According to r2SCAN+rVV10, restructured clean β-Si3N4(0001) after a surface chlorine uptake of 12.0 atoms nm⁻² (1.50 nm^2 surface supercell) (remark: a rebuilt layer, which a real surface needn't reach; from a provisional projection) has a ⟨ICOHP⟩ of Cl–Si bonds, added Cl bound to 1 Si of -7.86 eV and an ICOBI-derived mean bond order of Cl–Si bonds formed by added Cl having 1 Si in the first coordination shell of 0.91.
At the r2SCAN+rVV10 level, initially clean Si(111)-(2×2) adatom–rest-atom surface after adsorption of 7.8 Cl atoms per nm² (1.53 nm^2 surface supercell) (remark: a rebuilt layer, which a real surface needn't reach; from a provisional projection) shows a ⟨ICOHP⟩ of Cl–Si bonds, added Cl bound to 1 Si of -7.18 eV and an ICOBI-derived mean bond order of Cl–Si bonds formed by added Cl having 1 Si in the first coordination shell of 0.91.